crystal	symmetry	system	method	mean outward shift of the defect site's first shell of neighbours [Å]	largest shift of a host atom [Å]
HfSnS2	R-3m	neutral S vacancy, 36-atom cell	DFT-PBEsol	-0.038	0.141
La2AuZn4Al3	P-4m2	neutral La-on-Al antisite (4-fold site), 30-atom cell	DFT-r2SCAN	0.293	0.295
La13Zn2	P-1	neutral La vacancy (site 1 of 7), 30-atom cell	DFT-r2SCAN	-0.043	0.495
magnesium titanium tantalum oxide MgTiTa₂O₈	C2	point defect Ti_Ta× (8-fold site), 24-atom cell	DFT-r2SCAN	0.031	0.191
magnesium scandium hafnium nitride MgSc₆HfN₈	C2/m	point defect v_N× (next to 2 Hf and 4 Sc), 48-atom cell	DFT-r2SCAN	0.078	0.118
AuAg₁₄Bi intermetallic	Amm2	point defect v_Ag× (site 3 of 7), 32-atom cell	DFT-r2SCAN	-0.026	0.167
Rb3AuI2	I4/mmm	neutral Rb vacancy (next to 4 Au and 2 I), 30-atom cell	DFT-r2SCAN	0.612	1.257
A15 Zr₃Au	Pm3̄n	point defect v_Au×, 32-atom cell	DFT-r2SCAN	0.043	0.044
sodium iridium sulfide NaIrS₂	R3̄m	point defect v_Na×, 28-atom cell	DFT-r2SCAN	0.006	0.085
La₂AgCu₃Al₄ intermetallic	P4̄m2	point defect La_Al× (site 1 of 3), 30-atom cell	DFT-r2SCAN	0.241	0.246
potassium tetrafluoroargentate(III)	I4/mcm	point defect v_Ag×, 24-atom cell	DFT-PBEsol	0.157	0.672
Ni₂CuAl₂ intermetallic	R3m	point defect Ni_Cu×, 35-atom cell	DFT-r2SCAN	-0.021	0.038